Simulation summary

| compound | symmetry | theory | remark | result |
|---|---|---|---|---|
| Mn2Ge2STe3 | R3m | r²SCAN+rVV10 | not the ground state; doubtful | electronic density of states near the Fermi level (within about 0.2 eV) 0.030 states/eV per atom |
| KSeO₂F (potassium fluoroselenite) | P2₁/m | r²SCAN | - | minimum optical phonon frequency ω_min at the Γ point (imaginary modes negative) 47.35 cm-1 |